Within transition-state theory on r2SCAN+rVV10, tetrakis(dimethylamido)hafnium adsorbed on a full inhibitor layer of pivalic acid (bound by tBuCOOH + OH* → C5H9O2* + H2O; 2.8 per nm²) on OH-terminated amorphous SiO₂ (4.1 OH nm⁻²) (1.45 nm² supercell) (remark: not checked against measurements; one patch of a glass that a learned potential made; the slab has a lower form; with estimated vibrations) is found to have a log10 of the rate constant of molecular desorption in s⁻¹ (150 °C) of 11.7.
Within transition-state theory on r2SCAN+rVV10, HfCl4 adsorbed on a full inhibitor layer of methanethiol (bound by MeSH → CH3S* + ½ H2; 8.1 per nm²), less one molecule per cell, on bare W(110) (1.48 nm² cell) (remark: not checked against measurements; the reference layer relaxed to a lower form; with estimated vibrations) is found to have a log10 of the rate constant of molecular desorption in s⁻¹ (150 °C) of 12.6.
Within transition-state theory on HSE06-D3(BJ)//r2SCAN+rVV10, tricarbonyl(cycloheptatriene)molybdenum adsorbed on silicon (100) surface, 2×1 dimer reconstruction, with one hydrogen atom on each dimer atom (1.18 nm² supercell) (remark: not checked against measurements) is found to have a log10 of the rate constant of molecular desorption in s⁻¹ (150 °C) of 10.9 and a log10 of the rate constant of molecular desorption in s⁻¹ (250 °C) of 12.3.
Within transition-state theory on rev-vdW-DF2//r2SCAN+rVV10, RuO4 adsorbed on a full inhibitor layer of hexafluoroacetylacetone (enol) (bound by Hhfac + NH2* → C5HO2F6* + NH3; 1.7 per nm²) on amorphous Si₃N₄ with surface densities of 4.3 NH₂ and 4.3 NH per nm² (1.16 nm² supercell) (remark: not checked against measurements; one patch of a glass that a learned potential made; the slab has a lower form; with estimated vibrations) is found to have a log10 of the rate constant of molecular desorption in s⁻¹ (150 °C) of 12.5.